Relaxed structures from a DFT study of the aqueous cleavage of the B-O bond of B(OH)2-OSi(OH)3 (a cluster model of borosilicate glass) by HF with HCl; 3 further explicit waters, its parts already together

They can include metastable forms and fragments. Learned potentials proposed many of the starting structures.

The reactants' complex (1 B, 1 Cl, 1 F, 13 H, 9 O and 1 Si atoms, singlet), relaxed in B3LYP-D4 in a continuum of water:
26
pbc="F F F"
O -1.042 -1.566 -2.132
Si -0.576 -1.921 -0.62
O -0.689 -3.522 -0.349
O 0.968 -1.425 -0.336
O -1.579 -1.254 0.474
B -1.947 -0.199 1.25
O -1.043 0.829 1.48
O -3.181 -0.119 1.821
F -1.834 0.984 -2.456
Cl 2.398 0.626 -2.079
O 3.156 1.56 0.797
O 1.483 -0.018 1.802
O -0.198 1.979 -1.015
H -1.349 -0.653 -2.338
H -0.082 -4.123 -0.805
H 1.424 -0.827 -0.99
H 0.593 0.429 1.851
H -3.753 -0.871 1.607
H -1.14 1.443 -1.831
H 3.013 1.375 -0.165
H 2.935 2.498 0.918
H 0.667 1.593 -1.304
H 1.359 -0.677 1.042
H 2.176 0.689 1.443
H -1.394 1.535 2.047
H -0.364 1.636 -0.112

A reactant or product on its own (1 Cl, 1 F, 8 H and 3 O atoms, singlet), relaxed in B3LYP-D4 in a continuum of water:
13
pbc="F F F"
Cl 2.962 1.271 -1.533
F -0.924 -1.76 1.591
O -0.625 -1.723 -0.819
O 0.182 0.903 -0.892
O -0.265 0.948 1.73
H 1.615 1.116 -1.224
H -0.826 -1.78 0.581
H -1.454 -1.878 -1.302
H -0.374 -0.785 -1.008
H -0.374 1.565 -1.337
H 0.029 1.018 0.094
H -0.481 0.002 1.861
H 0.534 1.101 2.258
